First-principles data

dissociation of adsorbed CH3OH to adsorbed CH3 and OH on the Ru(0001) surface with C2H5 preadsorbed at a coverage of 5.9 nm⁻², 1.02 nm² cell; r2SCAN+rVV10//rev-vdW-DF2 (remark: the same calculation in rev-vdW-DF2 missed its lab check on clean surfaces' barriers; the program warned about an electronic state; a lower path, on which other bonds change too, may exist; it binds differently on the clean surface); energy of the transition state less that on the clean surface, both relative to the gas 0.92 eV